DFT results

amorphous GeSe network, one N2 molecule, at one cell's bottleneck, in a ring of 10 Ge and 6 Se atoms, centred 2.32 Å from the nearest atom of the undisturbed glass, closest contact N to Se 2.79 Å, at the transition state
functional: r2SCAN+rVV10
remark: a learned potential made the glass
harmonic wavenumber of the guest with the glass held still (highest mode): 2360 cm-1
harmonic wavenumber of the guest with the glass held still (2nd highest mode): 250 cm-1
harmonic wavenumber of the guest with the glass held still (3rd highest mode): 210 cm-1
harmonic wavenumber of the guest with the glass held still (4th highest mode): 200 cm-1
harmonic wavenumber of the guest with the glass held still (5th highest mode): 170 cm-1

a-SiC:H (42 at.% H, Si40C44H60), one HCl molecule, at one cell's bottleneck, in a ring of 9 Si and 9 C atoms, centred 1.63 Å from the nearest atom of the undisturbed glass, closest contact H to H 1.46 Å, at the transition state
functional: r2SCAN+rVV10
remark: the glass is a bond-switching model; for the intact gas, which may also react with the glass
harmonic wavenumber of the guest with the glass held still (highest mode): 2360 cm-1
harmonic wavenumber of the guest with the glass held still (2nd highest mode): 740 cm-1
harmonic wavenumber of the guest with the glass held still (3rd highest mode): 520 cm-1
harmonic wavenumber of the guest with the glass held still (4th highest mode): 270 cm-1
harmonic wavenumber of the guest with the glass held still (5th highest mode): 180 cm-1

amorphous SiO2 of ordinary density, built by bond switching, one HF molecule, at one cell's bottleneck, in a ring of 7 Si and 7 O atoms, centred 2.45 Å from the nearest atom of the undisturbed glass, closest contact H to O 1.62 Å, at the transition state
functional: r2SCAN+rVV10
remark: the glass is a bond-switching model
harmonic wavenumber of the guest with the glass held still (highest mode): 3530 cm-1
harmonic wavenumber of the guest with the glass held still (2nd highest mode): 890 cm-1
harmonic wavenumber of the guest with the glass held still (3rd highest mode): 490 cm-1
harmonic wavenumber of the guest with the glass held still (4th highest mode): 270 cm-1
harmonic wavenumber of the guest with the glass held still (5th highest mode): 170 cm-1

amorphous ZrSiO4 network, one H2 molecule, at one cell's bottleneck, in a ring of 5 Zr, 4 Si and 9 O atoms, centred 2.04 Å from the nearest atom of the undisturbed glass, closest contact H to O 2.17 Å, at the transition state
functional: r2SCAN+rVV10
remark: a learned potential made the glass
harmonic wavenumber of the guest with the glass held still (highest mode): 4440 cm-1
harmonic wavenumber of the guest with the glass held still (2nd highest mode): 880 cm-1
harmonic wavenumber of the guest with the glass held still (3rd highest mode): 660 cm-1
harmonic wavenumber of the guest with the glass held still (4th highest mode): 530 cm-1
harmonic wavenumber of the guest with the glass held still (5th highest mode): 330 cm-1